When AgNO$_2$ (silver nitrite) in Imm2 is calculated with rVV10 (remark: without LO-TO splitting), the highest zone-center phonon is 1233 cm⁻¹.
When SnHfTe4 in P2/m is calculated with LDA (remark: doubtful: it includes the strain energy of another functional's geometry), the formation energy is -0.40 eV per atom.
When KSrNbTaO$_6$ in F-43m is calculated with r2SCAN, the density is 6.363 g/cm³, the mean distance to the nearest neighbour is 2.171 Å, the lattice constant a is 8.033 Å and the mean distance from the Ta site to its 6 nearest neighbours is 2.002 Å.
When YScSi2O7 in C2 (+0.75% biaxial strain in the (001) plane) is calculated with PBE (remark: doubtful), the hole mass (harmonic mean over directions) is 2.342 m_e.
When SnWO$_5$ in Pmn2$_1$ ((010) biaxial strain, ε = -3%) is calculated with PET-OMat-S (machine-learned potential), the volume is 13.9 Å³ per atom.
We ran PBEsol on NiAu in R-3m and found that its density is 15.24 g/cm³, its mean distance to the nearest neighbour is 2.645 Å, its lattice constant a is 2.761 Å, its lattice constant c is 12.66 Å and its mean distance from the Ni site to its 12 nearest neighbours is 2.703 Å.
We ran PBEsol on BaMnO$_3$ (barium manganite) in R3m ((0001) plane strained biaxially by +4.5%, remaining dimensions unchanged) and found that its magnetic moment is 0.20 μB per atom.
We ran r2SCAN on Cu$_2$AuCl$_3$ in P-3m1 (remark: doubtful) and found that its density of states within about 0.2 eV of the Fermi level is 0.171 states/eV per atom.
When fcc copper is calculated with PBEsol, the lattice constant a is 3.564 Å, the density is 9.322 g/cm³ and the mean distance to the nearest neighbour is 2.520 Å. Experiment gives it a = 3.6 Å (fcc, 293 K) and a density of 8.96 g/cm³ (fc cubic, 293 K).
We ran PBE on GeNb$_3$C$_3$Sn in Pm and found that its density of states within about 0.2 eV of the Fermi level is 0.382 states/eV per atom.
We ran GW (G0W0@LDA) on antifluorite potassium telluride and found that its computed smallest direct gap is 3.581 eV.
When ordered Ga$_{0.75}$Al$_{0.25}$Te$_{0.125}$Se$_{0.875}$ in P3m1 (under 4 GPa) is calculated with r²SCAN+D3(BJ), the lattice constant a is 3.715 Å, the lattice constant c is 30.77 Å, the density is 5.206 g/cm³, the mean distance to the nearest neighbour is 2.426 Å, the shortest distance from Se to its first shell of neighbours is 2.415 Å and the longest distance from Se to its first shell of neighbours is 2.441 Å.
When ScCu2InO4 in P-3m1 is calculated with PBEsol (remark: without LO-TO splitting), the highest zone-center phonon is 730 cm⁻¹.
When beta-tin in I4$_1$/amd is calculated with MACE-MPA-0 (machine-learned potential), the lowest optical phonon at the zone centre (negative if imaginary) is 47.77 cm⁻¹.
When Ba$_2$InNbO$_6$ (barium indium niobate) in P4/mmm is calculated with HSE06@PBE, the computed smallest direct gap is 3.413 eV.
We ran PBE on Rb$_2$Pd$_3$Te$_4$ in Fddd (uniaxial [100] strain of +3%) and found that its lattice constant a is 7.116 Å, its lattice constant b is 11.80 Å, its lattice constant c is 28.67 Å, its density is 5.519 g/cm³, its mean distance to the nearest neighbour is 2.929 Å and its shortest distance from Te to its first shell of neighbours is 2.649 Å.